## monoclinic HfO2, fluorine–titanium defect pair (F_O–Ti_Hf), on the O site with 3 Hf neighbours at a mean 2.08 Å, net spin 0 μB at charge +1 and 1 μB at charge 0, in a metastable form at charge 0
HISS results
remark: such values missed their lab check
E_em^vert (e⁻ capture, initial q = +1): 1.85 eV
vertical electron photoionization energy of the defect in charge state 0: 4.25 eV

## 4H-SiC [P63mc], Mg on Si's site next to Si on C's site, on the hexagonal site of Si and the quasi-cubic site of C, net spin 1 μB at charge +1 and 0 μB at charge 0, in a metastable form at charge 0
DFT-HSE06 results
remark: it has rearranged away from the named sites; one charge is never the lowest (negative U); such energies were too low in their lab check
E_em^vert (e⁻ capture, initial q = +1): 1.53 eV
vertical electron photoionization energy of the defect in charge state 0: 2.80 eV
photon energy of vertical emission on hole capture at charge 0, if radiative: 0.34 eV
vertical photoionisation energy for hole release from charge state +1: 1.61 eV

## m-ZrO2, manganese atom occupying a zirconium lattice site (Mn_Zr), net spin 1 μB at charge +2 and 2 μB at charge +1
HISS results
remark: the spin is unsure; may be a broken-symmetry spin state; such values missed their lab check
E_em^vert (e⁻ capture, initial q = +2): 3.89 eV

## ordered Hf0.5Zr0.5O2 [Pc], lanthanum–vacancy defect pair (La_Zr–V_O), on the O site with 1 Hf + 2 Zr neighbours at a mean 2.11 Å, net spin 0 μB at charge +1 and 1 μB at charge 0
DFT-HSE06 results
remark: such energies were too low in their lab check
E_em^vert (e⁻ capture, initial q = +1): 0.55 eV
vertical electron photoionization energy of the defect in charge state 0: 2.77 eV

## sapphire (Al2O3), magnesium–hydrogen defect pair (Mg_Al–H_i), net spin 1 μB at charge -1 and 0 μB at charge -2, in a metastable form at charge -1
DFT-HSE06 results
remark: one charge is never the lowest (negative U); the pair isn't bound at some charges; such energies were too low in their lab check
E_em^vert (e⁻ capture, initial q = -1): 0.40 eV
vertical electron photoionization energy of the defect in charge state -2: 5.35 eV
photon energy of vertical emission on hole capture at charge -2, if radiative: 2.76 eV
vertical photoionisation energy for hole release from charge state -1: 7.71 eV

## Si, platinum–selenium defect pair (Pt_Si–Se_Si), net spin 0 μB at charge +2 and 1 μB at charge +1
DD-r2SCAN results
remark: such values missed their lab check
E_em^vert (e⁻ capture, initial q = +2): 0.76 eV
vertical electron photoionization energy of the defect in charge state +1: 1.01 eV
photon energy of vertical emission on hole capture at charge +1, if radiative: 0.14 eV
vertical photoionisation energy for hole release from charge state +2: 0.39 eV